First-principles data

At the TPSS level, the sodium lithium mercury fluoride NaLiHgF6 [#149] (remark: doubtful: it includes the strain energy of another functional's geometry) shows a formation energy of -1.70 eV per atom. According to LDA, ordered Mo0.5W0.5N [#187] (remark: doubtful: it includes the strain energy of another functional's geometry) has a formation energy of -0.54 eV per atom. At the PBEsol level, ordered Ga0.8Al0.2Sb [#160] shows a formation energy of -0.12 eV per atom. According to optB88-vdW, CdAuCuSiTe4 [#82] has a formation energy of -0.15 eV per atom. At the LDA level, the zirconium scandium gallium phosphide Zr6ScGa2P3 [#12] (remark: doubtful: it includes the strain energy of another functional's geometry) shows a formation energy of -0.80 eV per atom. According to MS0, ordered In0.25Ga0.25Al0.5P [#111] has a formation energy of -0.56 eV per atom. At the r2SCAN level, CaYCuGa intermetallic [#216] shows a formation energy of -0.36 eV per atom. At the HSE06 level, Au4CuIn [C2/m] shows a formation energy of -0.11 eV per atom. At the r2SCAN level, the rubidium iridium fluoride RbIrF6 [#166] shows a formation energy of -2.14 eV per atom. According to LDA, A15 SnMo3 [#223] has a formation energy of -0.01 eV per atom. At the r²SCAN+D3(BJ)-ATM level, the vanadium tungsten phosphide VWP2 [#44] shows a formation energy of -0.72 eV per atom. At the PBEsol level, the indium niobium oxide InNbO4 [#119] shows a formation energy of -2.26 eV per atom. According to r2SCAN, BAl6N6As [#160] has a formation energy of -1.11 eV per atom. At the r2SCAN level, CoAu2In2 intermetallic [#156] shows a formation energy of -0.03 eV per atom. At the SevenNet-l3i5 (machine-learned potential) level, the magnesium scandium oxide MgSc3O [#221] shows a formation energy of -1.35 eV per atom. At the HSE06 level, the tantalum tungsten nitride Ta3WN4 [#187] shows a formation energy of -0.98 eV per atom. At the PBEsol level, VGeSb [#107] shows a formation energy of -0.07 eV per atom. According to LDA, the tin tantalum niobium oxide SnTaNbO6 [#8] (remark: doubtful: it includes the strain energy of another functional's geometry) has a formation energy of -2.66 eV per atom. According to AM05, Zr2ReRh [P4/mmm] has a formation energy of -0.58 eV per atom. At the HSE06 level, the calcium molybdenum oxide CaMo2O4 [#141] shows a formation energy of -2.08 eV per atom. According to SCAN, ordered Ti3Ni2In0.5Ga0.5 [#139] (remark: doubtful: it includes the strain energy of another functional's geometry) has a formation energy of -0.40 eV per atom. Experiment gives GeSe (Pnma) a formation enthalpy of -50.3 kJ/mol (298.15 K). According to PET-OMAD-S (machine-learned potential), GeSe [#63] (remark: doubtful: it includes the strain energy of another functional's geometry) has a formation energy of -0.18 eV per atom. According to PBEsol, AgK5O2Te [#123] has a formation energy of -1.02 eV per atom. According to HSE06, NbTiGeC [#164] has a formation energy of -0.79 eV per atom. According to PET-OMat-S (machine-learned potential), the cesium yttrium indium bromide CsYIn2Br6 [#146] has a formation energy of -1.55 eV per atom. According to HSE06, WReS2Se2 [#8] (remark: doubtful: it includes the strain energy of another functional's geometry) has a formation energy of -0.49 eV per atom. According to HSE06+D3(BJ), the hafnium tin platinum selenide Hf2SnPtSe8 [#10] has a formation energy of -0.91 eV per atom. At the WC level, Cr3MoRu2 intermetallic [#166] (remark: doubtful: it includes the strain energy of another functional's geometry) shows a formation energy of 0.15 eV per atom. At the rVV10 level, LaFBrI [#160] shows a formation energy of -2.89 eV per atom. At the LDA level, ordered Mg0.4Zn0.6S [#160] (remark: doubtful: it includes the strain energy of another functional's geometry) shows a formation energy of -1.08 eV per atom. At the r2SCAN level, the rubidium lithium lutetium fluoride Rb2LiLuF6 [#225] shows a formation energy of -3.61 eV per atom. According to r²SCAN+D3(BJ)-ATM, ordered LiIn0.5Al0.5Se1.5S0.5 [#8] has a formation energy of -1.20 eV per atom.